Calculated properties

transition-state theory on r2SCAN+rVV10 (no better than guessing on published processes) gives the initial uptake of bis(2,4-dimethylpentadienyl)ruthenium with no inhibitor on bare Ru(0001) versus amorphous Ta2O5 with 4.7 OH per nm² (precursor at 10 Pa) (remark: this method missed its lab check on sticking probabilities; first steps on ideal surfaces, not a film's selectivity; one patch of a glass that a learned potential made; the slab has a lower form; this approach missed its lab check on selectivity; uptake on Ru(0001) may be too high; uptake on Ta2O5 may be too high) a base-10 logarithm of the uptake rate on Ru(0001) relative to Ta$_2$O$_5$ at 150 °C of 0.3, a base-10 logarithm of the uptake rate on Ru(0001) relative to Ta$_2$O$_5$ at 250 °C of 0.2 and a base-10 logarithm of the uptake rate on Ru(0001) relative to Ta$_2$O$_5$ at 350 °C of 0.2.